DFT results

C20H18OS in P2_1 by r2SCAN+rVV10 → formation energy -0.05 eV per atom
Sr5P3 in C2/m by r2SCAN+rVV10 → formation energy -1.12 eV per atom
Br16Pb5Sn3 in Cm by r2SCAN+rVV10 → formation energy -0.92 eV per atom
Al2NbO9Sr3 in P-3m1 by r²SCAN → formation energy -3.15 eV per atom